tetragonal Y5Cd2Bi intermetallic in I4/mcm was studied in r2SCAN, where its formation energy per atom equals -0.47 eV/atom.